Calculations on one NH3 molecule in borosilicate glass with four B to 15 Si (modelled as Si30B8O72) (at one cell's lowest site, centred 2.19 Å from the nearest atom of the undisturbed glass, closest contact N to B 1.67 Å, at rest) with r2SCAN+rVV10 (remark: the glass is a bond-switching model) yield a harmonic vibrational frequency of the guest's highest mode with the glass atoms frozen of 3490 1/cm, a harmonic vibrational frequency of the guest's 2nd highest mode with the glass atoms frozen of 3470 1/cm, a 3rd highest guest harmonic frequency in the frozen-host approximation of 3380 1/cm, a 4th highest harmonic frequency of the guest (host atoms fixed) of 1630 1/cm, a 5th highest harmonic frequency of the guest (host atoms fixed) of 1620 1/cm and a 6th highest harmonic frequency of the guest (host atoms fixed) of 1350 1/cm.

Calculations on one Kr atom in TiSi2O6 (amorphous) (at one cell's bottleneck, in a ring of 3 Ti, 4 Si and 7 O atoms, centred 2.19 Å from the nearest atom of the undisturbed glass, closest contact Kr to O 2.66 Å, at the transition state) with r2SCAN+rVV10 (remark: a learned potential made the glass) yield a harmonic vibrational frequency of the guest's highest mode with the glass atoms frozen of 190 1/cm and a harmonic vibrational frequency of the guest's 2nd highest mode with the glass atoms frozen of 140 1/cm.